Computed values

With transition-state theory on r2SCAN+rVV10, we obtain for a single F adatom on Cu(111) (remark: this method missed its lab check on barriers) a hopping rate per path in the easiest direction at 25 °C of 3.7e+10 s⁻¹ and a hopping rate per path in the easiest direction at 100 °C of 9.3e+10 s⁻¹.